Simulation summary

Compound, Case, Functional, Remark, ⁸⁹Y Fermi contact coupling a_iso [MHz], A_dip(⁸⁹Y) (A∥ = A_iso + 2A_dip) [MHz]
C-type yttrium sesquioxide, "V_O-N_O associate, charge 0, spin 1/2, about C1 symmetry, nucleus: Y with 4 O at 2.20 to 2.34 Å and 1 N at 2.25 Å, 4.25 Å from the atom with the most spin", hybrid DFT (HSE06), "hardly checked against measurements for such a metal; the orbital term is left out, and may be large; the isotropic part lacks core polarization", -35.9, -3.36